First-principles data

LaNiO₄ (space group P1̄, No. 2) (+2% uniaxial strain along [001]) was studied in DFT (r2SCAN) (remark: doubtful: this method may have relaxed the cell to another structure than the given one), where its lowest zone-center optical phonon frequency (negative if imaginary) equals 86.76 cm⁻¹. MgPt₆Al (space group P4/mmm, No. 123) was studied in MACE-MPA-0 (machine-learned potential), where its K_0 equals 195 GPa.